Simulation summary

## amorphous SiO2 with a surface F coverage of 4.1 nm⁻², etch step (*O)SiF3 + HF(g) + H2O(g) → *OH + H2O(g) + SiF4(g) (HF breaking the last Si-O back bond, with H2O as the proton's relay; once the site has reacted with 2 HF), initial coordination shell of the reacting Si: 3 F at 1.56, 1.57 and 1.57 Å plus 1 O at 1.60 Å, scissile bond 1.60 Å, supercell area 1.45 nm²
rev-vdW-DF2//r²SCAN+rVV10 results
remark: r2SCAN+rVV10 missed its lab check on barriers; a higher saddle may lie on the way; one patch of a glass that a learned potential made; one site of one small amorphous model; the saddle covers only part of the step; the saddle may be that of another motion; the surface is metastable, as it has a lower form
E_a (from the adsorbed state): 0.87 eV
barrier height relative to the separated reactants: -0.24 eV
reverse barrier height measured from the adsorbed product state: 0.58 eV
overall reaction barrier, taken as the greatest climb from any state to a later one on the energy profile including desorption: 1.04 eV